compound & space group & theory & E$_{form}$ [eV/atom] \\
\hline
GaAlNP & P3m1, No. 156 & PET-OMat-S (machine-learned potential) & -0.51 \\